Computed values

1. Al substitutional for Mo at the C11b MoSi₂ (211) twin boundary, substituting on the most open Mo site, one solute atom per 0.85 nm²: r2SCAN (remark: not checked against measurements) bulk-to-segregation-site energy difference for the solute, substitutional in bulk MoSi₂ as reference (negative = exothermic segregation) -1.01 eV